Computed values

Formula & Symmetry & Case & Method & Lowest optical phonon at the zone centre (negative if imaginary) [cm⁻¹] \\
\hline
TeSe & P3221 & +1.6% biaxial strain in the (0001) plane & PET-OMat-S+D3(BJ) (machine-learned potential) & 39.01 \\